DFT results

At the HSE06 level, the Al_N defect in AgBC4N4 (P-43m, #215) (1 of 16 replaced) shows a computed largest energy gap near the Fermi level of 2.782 eV, a computed E_gap (HOMO-LUMO) of 2.782 eV, a total spin magnetic moment of the cell of 2 Bohr magnetons and a largest local spin magnetic moment μ_spin of 0.771 Bohr magnetons.
According to r²SCAN+rVV10, Pd2AgCuIn (R3m, #160) has a DOS within ~0.2 eV of EF of 0.404 states/eV per atom.
According to HISS, the (100) surface of MoCo3Ni4 (I4/mmm) (5.2 Å film) has a computed band gap of 0.00 eV.
According to HSE06, scheelite-type CsTcO4 has a cell volume per atom of 22.0 Å3/atom.